[DFT-r2SCAN] LaYAu₂Si₂ (space group P3̄m1), 197Au Mössbauer spectrum: Au Mössbauer ΔE_Q = 4.56 mm/s, V_zz at the Au nucleus = 43.0 ×10²¹ V/m², EFG asymmetry (Au) = 0.00
[DFT-r2SCAN] Ag2IrF6 (space group P42/mnm), 193Ir Mössbauer spectrum: Ir Mössbauer ΔE_Q = -6.85 mm/s, V_zz at the Ir nucleus = -44.2 ×10²¹ V/m², EFG asymmetry (Ir) = 0.19
[DFT-r2SCAN] Y₈IrAu₂ (space group C2/m), 193Ir Mössbauer spectrum: Ir Mössbauer ΔE_Q = -1.50 mm/s, V_zz at the Ir nucleus = -9.45 ×10²¹ V/m², EFG asymmetry (Ir) = 0.44
[DFT-r2SCAN] Tb₅Au₂Sb (space group I4/mcm), 197Au Mössbauer spectrum: Au Mössbauer ΔE_Q = -1.76 mm/s, V_zz at the Au nucleus = -15.0 ×10²¹ V/m², EFG asymmetry (Au) = 0.81
[DFT-r2SCAN] TiNbAuZn (space group Pmmm), 197Au Mössbauer spectrum: Au Mössbauer ΔE_Q = -2.52 mm/s, V_zz at the Au nucleus = -20.9 ×10²¹ V/m², EFG asymmetry (Au) = 0.94
[DFT-r2SCAN] RbAuH2 (space group I4/mcm), 197Au Mössbauer spectrum: Au Mössbauer ΔE_Q = -10.21 mm/s, V_zz at the Au nucleus = -96.2 ×10²¹ V/m², EFG asymmetry (Au) = 0.05
[DFT-r2SCAN] Ni₂Ir (space group Cmcm), 193Ir Mössbauer spectrum: Ir Mössbauer ΔE_Q = 0.30 mm/s, V_zz at the Ir nucleus = 1.71 ×10²¹ V/m², EFG asymmetry (Ir) = 0.98
[DFT-r2SCAN] Pd₂AuSn₄ (space group C2/m), 197Au Mössbauer spectrum: Au Mössbauer ΔE_Q = -1.33 mm/s, V_zz at the Au nucleus = -11.4 ×10²¹ V/m², EFG asymmetry (Au) = 0.80